DFT results

Ga2AlPBi2 in I-4m2 was studied in PET-MAD-S 1.6 (machine-learned potential) (remark: without LO-TO splitting), where its highest zone-center phonon frequency equals 319 cm-1.